Simulation summary

transition-state theory on rev-vdW-DF2//r2SCAN+rVV10 gives the reaction PH3(g) → PH2* + H* (dissociative adsorption) at the two atoms of the upper terrace's last dimer (bare Si and bare Si) on 2×1-reconstructed Si(001) with rebonded SB steps, otherwise H-terminated (4.73 nm² cell) (remark: r2SCAN+rVV10 missed its lab check on barriers) a log10 of the reaction rate per free site in s⁻¹ from the gas at 1 Torr and 400 °C of 4.2, a log10 of the reaction rate per free site in s⁻¹ from the gas at 1 Torr and 600 °C of 3.8, a log10 of the reaction rate per free site in s⁻¹ from the gas at 1 Torr and 800 °C of 3.6, a log10 of the reaction rate per free site in s⁻¹ from the gas at 1 Torr and 1000 °C of 3.5, a log10 of the rate constant in s⁻¹ from the adsorbed state at 400 °C of 9.1 and a log10 of the rate constant in s⁻¹ from the adsorbed state at 600 °C of 9.9.

transition-state theory on HSE06-D3(BJ)//r2SCAN+rVV10 predicts that the etch step (*Ge)2(*GeH)SiH + HCl(g) → (*Ge)2SiHCl + *GeH2 (HCl breaking the Si-Ge dimer bond) on Si₀.₅Ge₀.₅(100) 2×1 with a single H bonded to each dimer atom (at a site where one Si atom starts bonded to H at 1.49, Ge at 2.38, Ge at 2.39, Ge at 2.44 Å, 1.22 nm² cell) (remark: r2SCAN+rVV10 missed its lab check on barriers; one random arrangement of the alloy) has a log10 of the reaction rate per free site (s⁻¹) from the gas at 1 Torr and 25 °C of -17.8, a log10 of the reaction rate per free site (s⁻¹) from the gas at 1 Torr and 250 °C of -8.8, a log10 of the reaction rate per free site (s⁻¹) from the gas at 1 Torr and 600 °C of -3.8, a log10 of the rate constant (s⁻¹) from the adsorbed state at 25 °C of -12.2 and a log10 of the rate constant (s⁻¹) from the adsorbed state at 250 °C of -2.3.

transition-state theory on ωB97M-V//r2SCAN+rVV10 predicts that the reaction O-HfCl3* + H2O → O-HfCl2(OH)* + HCl (co-reactant's ligand exchange; following O-H* + HfCl4 → O-HfCl3* + HCl; the grafted Hf is bonded to two O and one OH of the surface) on hydroxylated monoclinic ZrO2(001), with 7.5 bridging OH per nm² (1.07 nm² cell) (remark: r2SCAN+rVV10 missed its lab check on barriers; a higher saddle may lie on the way; a lower path may exist; other bonds change too; the barrier may be largely the molecule's release from another site; the products lie above the transition state) has a log10 of the reaction rate per free site in s⁻¹ from the gas at 1 Torr and 300 °C of 2.3, a log10 of the reaction rate per free site in s⁻¹ from the gas at 1 Torr and 400 °C of 2.1, a log10 of the rate constant in s⁻¹ from the adsorbed state at 100 °C of -1.4, a log10 of the rate constant in s⁻¹ from the adsorbed state at 200 °C of 1.4, a log10 of the rate constant in s⁻¹ from the adsorbed state at 300 °C of 3.3 and a log10 of the rate constant in s⁻¹ from the adsorbed state at 400 °C of 4.6.

transition-state theory on RPBE//r2SCAN+rVV10 gives the reaction O-SiHMe(OEt)* + H2O → O-SiHMe(OH)* + EtOH (co-reactant's ligand exchange; following O-H* + SiHMe(OEt)2 → O-SiHMe(OEt)* + EtOH; the grafted Si is bonded to one O of the surface) on amorphous SiO2 with 4.1 OH per nm² (1.45 nm² cell) (remark: r2SCAN+rVV10 missed its lab check on barriers; one patch of a glass that a learned potential made) a log10 of the reaction rate per free site in s⁻¹ from the gas at 1 Torr and 100 °C of -12.9, a log10 of the reaction rate per free site in s⁻¹ from the gas at 1 Torr and 200 °C of -9.9, a log10 of the reaction rate per free site in s⁻¹ from the gas at 1 Torr and 300 °C of -8.0, a log10 of the reaction rate per free site in s⁻¹ from the gas at 1 Torr and 400 °C of -6.6 and a log10 of the rate constant in s⁻¹ from the adsorbed state at 100 °C of -4.7.